DFT results

Task: estimate the r2SCAN meta-GGA result for PdFe8 [I4/mmm, No. 139].
Answer: density of states within about 0.2 eV of the Fermi level 0.516 states/eV per atom, spin polarisation near the Fermi level -54.37 % and largest spin moment on one atom 2.941 μB